{"formula": "C dangling bond (backed by three C, a C on a Si site of the top layer) with added NH2 near the interface of SiO2 on the polar faces of 4H-SiC (model 4)", "case": "1.1 Å into the 4H-SiC from interface 1, the Si face, (0001), of 4H-SiC against SiO2", "xc": "hybrid DFT (HSE06)", "remark": "one site in one model; shallow levels aren't counted; a lower structure may be missing; the defect moves or rebonds away from this site; its depth differs with its charge", "favored charge state with the Fermi energy at the 4H-SiC VBM [e]": 1, "stable charge state for EF at the 4H-SiC conduction band minimum [e]": 0.00}